Computed values

According to r2SCAN+rVV10, (2,4-dimethylpentadienyl)(ethylcyclopentadienyl)ruthenium adsorbed on TiN(111), with a full layer of NH in the places of the next N (coverage 1.08 per nm², intact) (remark: an idealized termination) has a shortest nonbonded distance from adsorbate H to surface H of 1.96 Å and a largest change in Ru-C bond length on adsorption of -0.042 Å. At the r2SCAN+rVV10 level, Ti(NMe2)4 adsorbed on Si(111), with one CH3 on each top Si atom (coverage 0.87 per nm², intact) shows a shortest nonbonded distance from adsorbate H to surface H of 2.26 Å and a largest change in Ti-N bond length on adsorption of -0.014 Å.